At the r²SCAN level, orthorhombic Y<sub>2</sub>ZrScP<sub>2</sub> in Immm (+1.6% equibiaxial strain in (001), other strain components zero) shows a density of states within about 0.2 eV of the Fermi level of 1.098 states/eV per atom, an energy relative to the unstrained cell of 6.753 meV/atom and a mean in-plane stress, positive in tension of 3.062 GPa.

According to LDA, tetragonal In<sub>4</sub>AlSb<sub>5</sub> in I-4 (remark: doubtful: the gap is so narrow that the bands may be crossed or inverted) has a calculated smallest direct gap of 0.066 eV.